MACE-MPA-0 (machine-learned potential) gives MgPbCSe (R3m, rhombohedral) a softest optical mode frequency at q = 0 (negative if unstable) of 91.26 cm^-1.
GGA-PBEsol predicts that Hf2Nb3C2N3 (C2/m, monoclinic) has a cell volume per atom of 11.1 A^3/atom.
GW (G0W0 from PBE) predicts that cubic SrTiO3 (Pm-3m) (at 4 GPa) has a theoretical bandgap of 3.37 eV. In experiments on SrTiO3 (cubic perovskite, Pm-3m) at ambient pressure, the band gap is 3.3 eV (indirect, approximate).
SCAN predicts that InPbSi (P63/mmc, hexagonal) (under an applied pressure of 0.5 GPa) has a cell volume per atom of 24.0 A^3/atom.
HSE06@PBE gives α-Ga4GeO8 (C2/m) a theoretical direct band gap of 3.715 eV.
AM05 gives Ge3Si2C (Cm) (remark: doubtful: it includes the strain energy of another functional's geometry) an enthalpy of formation of 0.40 eV per atom.
EAM (force field) gives W5Mo2 (Fmmm, orthorhombic) (+3% biaxial strain in (001), no Poisson relaxation) an energy relative to the unstrained structure of 56.78 meV atom⁻¹ and a direction-averaged in-plane stress σ_ip (positive for tension) of 17.77 GPa.
HSE predicts that a nanosheet of SnSe has a conduction band minimum below the vacuum level of 3.36 eV.
r²SCAN predicts that L12 Pt3Ag (Pm-3m, cubic) has a ρ_calc of 18.36 g/cm^3, an average nearest-neighbor distance of 2.809 Å, a unit-cell edge length a of 3.972 Å and a mean Ag-site bond distance (CN = 12) of 2.809 Å. In experiments on it, a = 3.9 Å (AuCu3 I type (L1_2)).
SevenNet-0 (machine-learned potential) gives Sn2Ge3Si3 (Pm, monoclinic) an enthalpy of formation of 0.07 eV per atom.
HSE gives LaAlO3 (P3m1, trigonal) a theoretical bandgap of 4.06 eV. Experiment gives LaAlO3 (amorphous) a band gap of 5.6 eV.
HSE gives LiCrPBr (P3m1, trigonal) (+4.5% biaxial strain parallel to (0001)) a net spin moment of 0.75 μB/atom.
DFT-LDA gives InF3 (Pm-3m, cubic) (-2.4% biaxial strain parallel to (001)) an energy relative to the unstrained structure of 18.88 meV atom⁻¹ and a direction-averaged in-plane stress σ_ip (positive for tension) of -7.685 GPa.
GGA-PBE gives NaSr3BiO6 (R-3c) (+2.4% uniaxial strain along [1-100], other dimensions held) an energy relative to the unstrained structure of 2.967 meV atom⁻¹ and a uniaxial normal stress (compression negative) of 2.725 GPa.
DFT-LDA gives Ge2SSe (Pmn21, orthorhombic) a softest optical mode frequency at q = 0 (negative if unstable) of 44.55 cm^-1.
GGA-PBEsol gives Cd3ZnS4 (P3m1, trigonal) a cell volume per atom of 23.2 A^3/atom.
DFT-LDA gives GeSi4C (Imm2) (+2% uniaxial strain along [001]) a DOS within ~0.2 eV of E_F of 0.069 states/eV per atom, an energy relative to the unstrained structure of 3.189 meV atom⁻¹ and a uniaxial normal stress (compression negative) of 3.084 GPa.
PBE0 predicts that SnGe3Te4 (C2/m, monoclinic) (remark: doubtful: the k-points may have missed a band edge, or a crossing of bands) has a theoretical direct band gap of 0.514 eV.
PBE0@PBE gives LiTl2InF6 (Fm-3m, cubic) (uniaxial [001] strain of +2%) a theoretical direct band gap of 5.990 eV.
PET-OMat-S (machine-learned potential) predicts that a nanosheet of Mo3WTe8 has an enthalpy of formation of -0.22 eV per atom.
GGA-PBE gives W4MoN5 (P-6m2, hexagonal) (-1% biaxial strain parallel to (0001)) a theoretical bandgap of 0.00 eV.
GGA-PBE predicts that GaBiO4 (P3121, trigonal) (-3% biaxial strain parallel to (0001)) (remark: doubtful) has a harmonic mean of the directional hole effective masses of 2.148 m₀.
PET-MAD-S 1.6 (machine-learned potential) predicts that HfZr2WI12 (R-3m, rhombohedral) has an enthalpy of formation of -0.64 eV per atom.
Stillinger-Weber (force field) predicts that Hg2Zn2S3Se (P3m1, trigonal) (+2.4% biaxial strain parallel to (11-20)) has a cell volume per atom of 23.6 A^3/atom.